Crystal	Space group	Theory	Result
intermetallic LaPt2Cu3	Cmmm	DFT (r2SCAN)	Bader volume averaged over La sites 20.1 Å3; Bader volume averaged over Pt sites 21.0 Å3; Bader volume averaged over Cu sites 12.3 Å3
BaSn(IO3)6	R3	DFT (r2SCAN)	Bader volume averaged over Ba sites 25.1 Å3; Bader volume averaged over Sn sites 9.9 Å3; Bader volume averaged over I sites 16.2 Å3; Bader volume averaged over O sites 15.4 Å3